DFT results

## Mo2SiGe3 in Amm2, no. 38
PET-MAD-S 1.6 (machine-learned potential) results
Voigt–Reuss–Hill shear modulus: 152.6 GPa
isotropic Young's modulus in the Voigt–Reuss–Hill (VRH) scheme: 350.6 GPa
isotropic Poisson ratio (VRH): 0.149
longitudinal wave velocity of the polycrystalline aggregate: 6.669 km s⁻¹
shear sound speed (polycrystalline): 4.284 km s⁻¹
Debye temperature from elastic constants: 573.4 K

## FePt2Ni in P4/mmm, no. 123, -1.5% uniaxial strain along [001]
HSEsol results
lowest ω_opt(Γ) (< 0 if imaginary): 112.7 cm⁻¹

## Nb4AuC2S in P-6m2, no. 187
r2SCAN meta-GGA results
calculated VBM–CBM gap: 0.00 eV

## hexagonal HfB2, +1% uniaxial strain along [1-100]
r2SCAN meta-GGA results
average transverse strain: -0.150 %

## Ti4MoWC4 in Pm, no. 6, -1.5% biaxial strain in the (001) plane
optB86b-vdW results
electronic density of states near the Fermi level (within about 0.2 eV): 0.311 states/eV per atom

## Ca2NI in P63/mmc, at 0.5 GPa
r2SCAN meta-GGA results
cell length a: 3.795 Å
c: 14.46 Å
volumetric mass density: 4.071 g/cm^3
average nearest-neighbour interatomic distance: 2.687 Å
shortest I–X distance (X in the first shell): 3.268 Å
distance from iodine to the furthest atom in its first coordination sphere: 3.268 Å

## TaTiN2 in P321, no. 150
PET-OMAD-S (machine-learned potential) results
lowest ω_opt(Γ) (< 0 if imaginary): 152.7 cm⁻¹

## Rh2O3(II)-type In2O3, +4.5% biaxial strain in the (001) plane, other dimensions held
PBE0 results
calculated E_g^dir: 2.596 eV
measured: unstrained In2O3 (cubic bixbyite, Ia-3): optical gap 3.75 eV